Simulation summary

With r2SCAN+SOC, we obtain for a sheet of Ta2Se an electron work function of 3.7 eV.

With GGA-PBEsol, we obtain for AlIn₂Sb₃(1 0 0) (Pmmn, No. 59) (film 5.0 angstroms in thickness) (remark: doubtful) an electron work function of 4.4 eV.

With GGA-PBEsol, we obtain for Ga₅AgMg₄(1 0 1) (P4/mmm, No. 123) (film 6.0 angstroms in thickness) (remark: doubtful: the cells may differ in a second way, such as a distortion that only some of them made, so their differences needn't come from the stated change) an electron work function of 4.0 eV.

Calculations on Ni₂Se₃(0001) (R3̄c, No. 167) (film 7.8 angstroms in thickness) with r²SCAN yield an electron work function of 5.3 eV.

Calculations on W₆NbTa₅(0 0 1) (Immm, No. 71) (film 13.6 angstroms in thickness) with r²SCAN yield an electron work function of 4.8 eV.

With GGA-PBEsol, we obtain for the (11-20) surface of HfNbCN (P3m1) (7.8 Å film) an electron work function of 4.0 eV.

Calculations on a (001)-oriented film of InTi (~10 Å thick ({10-10} of the parent hexagonal lattice), outermost In replaced by Au) with HSE (remark: doubtful: the run may have ended in a false, metastable or unconverged electronic or spin state) yield an electron work function of 4.0 eV.

Calculations on InScO(101̄1) (R3̄m, No. 166) (film 8.9 angstroms in thickness) with r²SCAN yield an electron work function of 3.6 eV.

Calculations on a (001)-oriented film of Sn₆Pd₄La (ca. 10 Å thick, in the ordered crystal's own setting, outermost Sn sites occupied by Pb) with GGA-PBEsol yield an electron work function of 4.1 eV.

Calculations on Ag₂Au₅Pd₂(0 0 1) (C2/m, No. 12) (film 8.1 angstroms in thickness) with SCAN+rVV10 yield an electron work function of 5.0 eV.

Calculations on Cu₃YSr₂O₆(1 0 1) (P4/mmm, No. 123) (film 7.1 angstroms in thickness) with r²SCAN yield an electron work function of 3.4 eV.

With r2SCAN+SOC, we obtain for CsCl-type ZnRh(1 1 0) (film 14.7 angstroms in thickness) an electron work function of 4.8 eV.

With TM, we obtain for SnPd₈(1 1 0) (I4/mmm, No. 139) (film 11.7 angstroms in thickness) an electron work function of 5.0 eV.

Calculations on InPd(0 0 1) (P2₁3, No. 198) (film 7.8 angstroms in thickness) with r²SCAN yield an electron work function of 4.4 eV.

With r²SCAN, we obtain for ordered Ni₂Ge₀.₅Si₀.₅(1 0 0) (Pmn2₁, No. 31) (film 3.7 angstroms in thickness) an electron work function of 4.8 eV.

With GGA-PBEsol, we obtain for ordered Hf₀.₂Ti₀.₈C(1 1 0) (I4/mmm, No. 139) (film 8.7 angstroms in thickness) an electron work function of 4.4 eV.

Calculations on the (100) surface of Au2InSn (Pmmn) (4.2 Å film) with r2SCAN+SOC yield an electron work function of 4.3 eV.

Calculations on CuNiLaCa(1 1 0) (Amm2, No. 38) (film 4.3 angstroms in thickness) with GGA-PBEsol yield an electron work function of 2.7 eV.

With HSE, we obtain for the (001) surface of Pt2Au2Cu3 (P-1) (12.3 Å film) an electron work function of 5.1 eV.

Calculations on Pd₂YSb(112̄0) (P6₃/mmc, No. 194) (film 11.3 angstroms in thickness) with r²SCAN yield an electron work function of 4.1 eV.

Calculations on the (100) surface of Rh2ZnIn2 (P4/mbm) (9.8 Å film) with vdW-DF2 yield an electron work function of 4.2 eV.

Calculations on a (100)-oriented film of Al₂IrTi (ca. 8 Å thick) with MVS yield an electron work function of 4.4 eV.

With EV93, we obtain for the neutral Rh vacancy in a sheet of GeRhTe₃ (30-site supercell) (remark: doubtful: a missing or small moment may come from starting with too little spin, or none) an electron work function of 4.6 eV.

Calculations on a (110)-oriented film of AgAuMg₂ (ca. 9 Å thick) with TM (remark: doubtful) yield an electron work function of 4.1 eV.

Calculations on Au₄PtY₅(1 1 0) (P4/mmm, No. 123) (film 5.0 angstroms in thickness) with GGA-PBEsol yield an electron work function of 3.3 eV.

Calculations on the (010) surface of NiCu2Sn4 (C2/m) (10.3 Å film) with HSE yield an electron work function of 4.4 eV.

Calculations on Mo₂Ta₃(1 1 0) (I4/mmm, No. 139) (film 4.5 angstroms in thickness) with HSE yield an electron work function of 4.6 eV.

Calculations on the (110) surface of LiLuNiGe (F-43m) (6.5 Å film) with HLE16 yield an electron work function of 2.7 eV.

Calculations on AuY₂(0 1 0) (Pnma, No. 62) (film 14.7 angstroms in thickness) with DFT-LDA yield an electron work function of 2.7 eV.

Calculations on Cu₃CoTi₄(1 0 0) (I4mm, No. 107) (film 4.3 angstroms in thickness) with r2SCAN+rVV10 yield an electron work function of 4.2 eV.

With HSE, we obtain for NiCoFeMn(112̄0) (P3m1, No. 156) (film 3.7 angstroms in thickness) (remark: doubtful) an electron work function of 3.6 eV.

Calculations on Ga₅InMg₆(0 1 0) (C2/m, No. 12) (film 6.4 angstroms in thickness) with r²SCAN yield an electron work function of 3.8 eV.